DFT results

V_{Ga}[0] (5-fold site) in CuGa₃La [I4mm] (simulation box of 25 atoms) was studied in GGA-PBEsol, where its density of states within about 0.4 eV of the Fermi energy equals 0.410 states/eV per atom.

A (010)-oriented surface of GaN₃Sc₂ [Immm] (film 8.9 angstroms in thickness) was studied in r²SCAN, where its electron affinity χ equals 2.82 eV.